First-principles data

formula & space group & theory & bulk modulus [GPa] \\
\hline
MgPt2 & Pnma & EAM (force field) & 149 \\